Calculated properties

GGA-PBE gives the (100) surface of Pt2InAs (Pmn21) (5.5 Å film) (remark: doubtful: it includes the strain energy of another functional's geometry) a γ_surf of 1.06 J m-2. GGA-PBEsol predicts that the orthorhombic LaZn2 (110) surface (Imma) (7.9 Å film) has a γ_surf of 1.20 J m-2. GGA-PBEsol gives the hexagonal Co3Ge2 (11-20) surface (P-6m2) (5.8 Å film) a γ_surf of 1.73 J m-2. DFT-LDA predicts that the delta-Al3Ni2 (0001) surface (4.9 Å film) has a γ_surf of 1.84 J m-2. revPBE+D3(BJ) gives the (11-20) surface of MgGeN2 (P3m1) (4.8 Å film) (remark: doubtful: it includes the strain energy of another functional's geometry) a γ_surf of 1.83 J m-2. In the lab, O2Si (amorphous) shows a mean surface energy of 0.259 J/m² (296 K, surface in air, HF solution calorimetry). SevenNet-0+D3(BJ) (machine-learned potential) predicts that a (110) slab of orthorhombic tridymite (O2Si) (C2221) (4.3 Å film) has a γ_surf of 0.66 J m-2. GGA-PBEsol predicts that the orthorhombic MgO4Zn3 (010) surface (Amm2) (11.9 Å film) (remark: doubtful: it includes the strain energy of another functional's geometry) has a γ_surf of 2.76 J m-2. MACE-MPA-0 (machine-learned potential) gives the tetragonal LaScSi (100) surface (I4/mmm) (4.3 Å film) a γ_surf of 0.88 J m-2. r2SCAN+rVV10 gives the monoclinic AgGaSeTe (010) surface (Cm) (5.9 Å film) (remark: doubtful: it includes the strain energy of another functional's geometry) a γ_surf of 0.68 J m-2. PET-OMat-S (machine-learned potential) gives the (10-10) surface of CsCdBr3 (P63/mmc) (13.2 Å film) a γ_surf of 0.05 J m-2. In the lab, Ag (Fm-3m) shows a mean surface energy of 1.14 J/m² (crystal-vapor). SCC-DFTB (tight binding) predicts that the rhombohedral Ag (0001) surface (R-3m) (7.3 Å film) has a γ_surf of 1.12 J m-2. GGA-PBE gives the cubic GaIrLi2 (110) surface (F-43m) (10.5 Å film) (remark: doubtful: it includes the strain energy of another functional's geometry) a γ_surf of 1.07 J m-2. PET-MAD-S 1.6 (machine-learned potential) predicts that the rhombohedral As2In5P3 (11-20) surface (R3m) (6.4 Å film) has a γ_surf of 0.71 J m-2. GGA-PBE predicts that the monoclinic Ag2CO3 (001) surface (P21/m) (4.9 Å film) (remark: doubtful: it includes the strain energy of another functional's geometry) has a γ_surf of 0.35 J m-2. PET-MAD-S 1.6 (machine-learned potential) gives the tetragonal CNZr2 (110) surface (P4/mmm) (6.9 Å film) a γ_surf of 1.70 J m-2. MACE-MPA-0 (machine-learned potential) gives the orthorhombic O4TaTi (010) surface (Cmmm) (10.2 Å film) a γ_surf of 0.49 J m-2. DFT-LDA gives the monoclinic Ir5Ru (100) surface (C2/m) (4.4 Å film) a γ_surf of 2.90 J m-2. GGA-PBEsol predicts that the orthorhombic N3NbTiZr (010) surface (Imm2) (6.6 Å film) has a γ_surf of 1.51 J m-2. GGA-PBE predicts that the monoclinic As3IZn2 (001) surface (C2/c) (11.6 Å film) has a γ_surf of 0.64 J m-2. PW91 gives the rhombohedral In2PSb (11-20) surface (R3m) (4.4 Å film) a γ_surf of 0.34 J m-2. WC predicts that the orthorhombic Cu2Zn (001) surface (Cmcm) (9.2 Å film) (remark: doubtful: it includes the strain energy of another functional's geometry) has a γ_surf of 1.59 J m-2. GGA-PBEsol predicts that the orthorhombic AlCo2Ir (010) surface (Immm) (4.1 Å film) has a γ_surf of 2.18 J m-2. GGA-PBEsol gives the wurtzite OZn (10-10) surface (5.7 Å film) (remark: doubtful: it includes the strain energy of another functional's geometry) a γ_surf of 0.86 J m-2. In the lab, Co (Fm-3m) shows a mean surface energy of 2.282 J/m² (high temperature, near melting point). GGA-PBE predicts that the cubic Co (111) surface (Fm-3m) (12.0 Å film) (remark: doubtful: it includes the strain energy of another functional's geometry) has a γ_surf of 2.04 J m-2.